Simulation summary

Within r2SCAN, FeRh6Zn5 (Immm) is found to have a shortest Fe–Rh bond length of 2.57 Å and a shortest Rh–Zn bond length of 2.57 Å.

Ca2PoF2 (I4/mmm) was studied in r2SCAN, where its shortest Ca–F bond length equals 2.36 Å and its shortest Ca–Po bond length equals 3.43 Å.

Within r2SCAN, ScMoCr4 (F-43m) is found to have a shortest Cr–Cr distance of 2.43 Å, a shortest Mo–Cr bond length of 2.86 Å and a shortest Sc–Cr bond length of 2.86 Å.

ordered PbZr0.5Ti0.5O3 (Cc) was studied in r2SCAN, where its shortest Ti–O bond length equals 1.81 Å, its shortest Zr–O bond length equals 2.01 Å and its shortest Pb–O bond length equals 2.38 Å.

Within r2SCAN, Ba2Pt4AgIn3 (P-4m2) is found to have a shortest Pt–In bond length of 2.67 Å, a shortest Pt–Ag bond length of 2.77 Å and a shortest Ba–Pt bond length of 3.56 Å.

Within r2SCAN, Y2NiRh (Fm-3m) is found to have a shortest Y–Ni bond length of 2.94 Å and a shortest Y–Rh bond length of 2.94 Å.

Within r²SCAN+rVV10, Sn2(BF4)F3 (Pnma) is found to have a shortest B–F bond length of 1.40 Å and a shortest Sn–F bond length of 2.10 Å.

potassium peroxide (Immm) was studied in r2SCAN, where its shortest O–O distance equals 1.51 Å and its shortest K–O bond length equals 2.67 Å.

Sb2CNS3F11 (P-1) was studied in r²SCAN+rVV10, where its shortest C–N bond length equals 1.29 Å, its shortest N–S bond length equals 1.59 Å, its shortest C–S bond length equals 1.76 Å, its shortest Sb–F bond length equals 1.87 Å and its shortest S–S distance equals 2.03 Å.

Within r2SCAN, LaPtCuSn2 (P4/nmm) is found to have a shortest Cu–Sn bond length of 2.63 Å, a shortest Pt–Sn bond length of 2.64 Å and a shortest La–Sn bond length of 3.44 Å.

five-layered modulated Ni2MnGa martensite (C2/m) was studied in r2SCAN, where its shortest Ni–Ga bond length equals 2.48 Å and its shortest Ni–Mn bond length equals 2.48 Å.

Within r²SCAN+U+rVV10, Rb3Cu2VCl9 (P-3m1) is found to have a shortest Cu–Cl bond length of 2.36 Å, a shortest V–Cl bond length of 2.40 Å and a shortest Rb–Cl bond length of 3.43 Å.

Within r2SCAN, Ag8Ga2Sn (Imm2) is found to have a shortest Ag–Ga bond length of 2.64 Å, a shortest Ag–Ag distance of 2.81 Å and a shortest Ag–Sn bond length of 2.86 Å.

NaSeF5 (Pnma) was studied in r2SCAN, where its shortest Se–F bond length equals 1.74 Å and its shortest Na–F bond length equals 2.27 Å.

Within r²SCAN+rVV10, Rb2AmCl6 (I4/m) is found to have a shortest Am–Cl bond length of 2.56 Å and a shortest Rb–Cl bond length of 3.40 Å.

Within r2SCAN, Sr8Cu8O17 (C2/m) is found to have a shortest Cu–O bond length of 1.84 Å and a shortest Sr–O bond length of 2.54 Å.

CaYIn6 (P4/mmm) was studied in r2SCAN, where its shortest Ca–In bond length equals 3.28 Å, its shortest In–In distance equals 3.28 Å and its shortest Y–In bond length equals 3.28 Å.

ScPoBr (Pmmn) was studied in r²SCAN+rVV10, where its shortest Sc–Br bond length equals 2.67 Å and its shortest Sc–Po bond length equals 2.99 Å.

La3FeSn (Pm-3m) was studied in r2SCAN, where its shortest La–Fe bond length equals 2.61 Å and its shortest La–Sn bond length equals 3.70 Å.

Within r2SCAN, Ba8In2P (C2/m) is found to have a shortest Ba–P bond length of 3.16 Å and a shortest Ba–In bond length of 3.53 Å.

Within r2SCAN, Sr3Ca (Pmmm) is found to have a shortest Sr–Sr distance of 4.11 Å and a shortest Sr–Ca bond length of 4.16 Å.

Within r2SCAN, Zr3Ge2 (P4/mbm) is found to have a shortest Ge–Ge distance of 2.63 Å and a shortest Zr–Ge bond length of 2.77 Å.

YU2N2S3 (I4/mmm) was studied in r2SCAN, where its shortest U–N bond length equals 2.26 Å and its shortest Y–S bond length equals 2.69 Å.

Within r2SCAN, Sr2Ir4GeAs3 (P-4m2) is found to have a shortest Ir–As bond length of 2.47 Å, a shortest Ir–Ge bond length of 2.48 Å and a shortest Sr–As bond length of 3.26 Å.

BiZrCl2 (P-1) was studied in r²SCAN+rVV10, where its shortest Zr–Cl bond length equals 2.54 Å and its shortest Bi–Zr bond length equals 2.98 Å.

Within r2SCAN, Ba2IrAuC (P4/mmm) is found to have a shortest Ir–C bond length of 1.93 Å, a shortest Ba–C bond length of 2.92 Å and a shortest Ba–Au bond length of 3.50 Å.

Within r²SCAN+rVV10, Y8BiSb3Te4 (R-3m) is found to have a shortest Y–Sb bond length of 3.04 Å, a shortest Y–Bi bond length of 3.08 Å and a shortest Y–Te bond length of 3.10 Å.

Ag2FeBr4 (I-42m) was studied in r²SCAN+U+rVV10, where its shortest Fe–Br bond length equals 2.47 Å and its shortest Ag–Br bond length equals 2.68 Å.

Within r²SCAN+U, Ba2Co2F11 (P3_2) is found to have a shortest Co–F bond length of 1.80 Å, a shortest F–F distance of 1.95 Å and a shortest Ba–F bond length of 2.61 Å.

Within r²SCAN+U, Ca2CrNbO6 (Fm-3m) is found to have a shortest Cr–O bond length of 1.93 Å, a shortest Nb–O bond length of 1.96 Å and a shortest Ca–O bond length of 2.75 Å.

Within r2SCAN, Ti6Pd5Au (Cmmm) is found to have a shortest Ti–Pd bond length of 2.77 Å and a shortest Ti–Au bond length of 2.82 Å.

MgMn2Fe2(PO4)4 (P1) was studied in r²SCAN+U, where its shortest P–O bond length equals 1.50 Å, its shortest Fe–O bond length equals 1.89 Å, its shortest Mn–O bond length equals 1.90 Å and its shortest Mg–O bond length equals 2.07 Å.